{"formula": "tetragonal RuGdSr₂O₆", "sg": "I4/m", "xc": "r2SCAN", "nearest neighbours (Ru–O) [Å]": 1.95, "nearest neighbours (Gd–O) [Å]": 2.23, "nearest neighbours (Sr–O) [Å]": 2.61}
{"formula": "AuSb2", "sg": "Cmcm", "xc": "r2SCAN+rVV10", "absorption of a small sphere in water (400 to 700 nm) [μm²/μm³]": 6.4, "absorption of a small sphere in water (700 to 1350 nm) [μm²/μm³]": 1.4}
{"formula": "monoclinic NpHg₃Se₂Cl₆", "sg": "C2/m", "xc": "r2SCAN+rVV10", "electron mass (along b) [m_e]": 4.4, "electron mass (at 3° from [10−1]) [m_e]": 4.6, "electron mass (at 20° from the normal to the ab plane) [m_e]": 19}
{"formula": "orthorhombic MoInNa₂F₈", "sg": "Cmmm", "xc": "r2SCAN+SOC", "spin magnetisation [T]": 0.21}
{"formula": "orthorhombic PdScP", "sg": "Pnma", "xc": "r2SCAN", "bulk modulus [GPa]": 146}
{"formula": "rhombohedral TbSm₃O₆", "sg": "R3̄", "xc": "r2SCAN", "energy of formation [eV per atom]": -3.75}
{"formula": "CoCrV4O12", "sg": "P1", "xc": "r2SCAN+U", "other spins edge below the valence band top [eV]": 2.07, "other spins edge above the conduction band bottom [eV]": 0.13}
{"formula": "cubic AgSrBaGe", "sg": "F4̄3m", "xc": "r2SCAN", "nearest neighbours (Ba–Ag) [Å]": 3.43, "nearest neighbours (Sr–Ag) [Å]": 3.43, "nearest neighbours (Sr–Ge) [Å]": 3.43}